Computed values

CuNb3O8 (C2/c) by HISS -> electron band mass 1.26 m0